DFT results

| Formula | Symmetry | Case | Functional | Highest phonon energy ħω_max [meV] |
|---|---|---|---|---|
| Hf2C | Fd-3m | - | r²SCAN | 83 |
| LaMg6Zn6 | Immm, #71 | - | r²SCAN | 38 |
| Y3Pd20P6 | Fm-3m, #225 | - | r²SCAN | 45 |
| SrRh2Ge2 | I4/mmm | - | r²SCAN | 32 |
| HfGe | Fm-3m | - | PBEsol with spin–orbit coupling | 29 |
| MgCu2-type SrPt2 | - | - | r²SCAN | 23 |
| SrPt3Al2 | P6/mmm, #191 | - | PBEsol with spin–orbit coupling | 51 |
| BiIn3Te2 | I4/mmm, #139 | - | r²SCAN | 16 |
| w-aluminium nitride | - | CB electrons | PBEsol on HSE06 bands | 115 |
| Pd3In | Pm-3m, #221 | - | r²SCAN | 26 |
| AuGa2 | Fm-3m | - | r²SCAN | 23 |
| MgPdPt4Sb | P4/mmm, #123 | - | PBEsol with spin–orbit coupling | 35 |
| CaPtSi3 | I4mm, #107 | - | r²SCAN | 52 |
| NiPdGe | P4/nmm | - | r²SCAN | 38 |
| Y3Ir2AuIn3 | P-62m, #189 | - | PBEsol with spin–orbit coupling | 23 |
| HgSb2 | P-3m1, #164 | - | r²SCAN | 21 |
| PtSbS | P2_13, #198 | - | PBEsol with spin–orbit coupling | 35 |
| CuBe | Pm-3m, #221 | - | r²SCAN | 60 |
| Heusler Rh2CuSn | - | - | PBEsol with spin–orbit coupling | 30 |
| CaPt5 | P6/mmm, #191 | - | r²SCAN | 31 |
| cristobalite-like germanium(IV) selenide | I-42d, #122 | p-type transport | PBEsol on HSE06 bands with spin–orbit coupling | 39 |
| Pd8In2Se | P4/mmm, #123 | - | r²SCAN | 28 |
| BaPt5 | P6/mmm, #191 | - | PBEsol with spin–orbit coupling | 27 |
| ZrOs | Pm-3m | - | r²SCAN | 37 |
| ordered Hf0.5Ti0.5B2 | P6/mmm, #191 | - | r²SCAN | 110 |
| ErNiP | P6_3/mmc, #194 | - | r²SCAN | 48 |
| Y2PdCuGa4 | Amm2, #38 | - | r²SCAN | 30 |
| CaGa2 | P6_3/mmc, #194 | - | r²SCAN | 31 |
| ordered NiGe0.5Si0.5 | Pmn2_1, #31 | - | r²SCAN | 49 |
| Hf2Pd | I4/mmm, #139 | - | PBEsol with spin–orbit coupling | 22 |
| Ca3AuIn3Ge2 | P-62m, #189 | - | PBEsol with spin–orbit coupling | 25 |
| BaCuAl6 | P4/mmm | - | r²SCAN | 48 |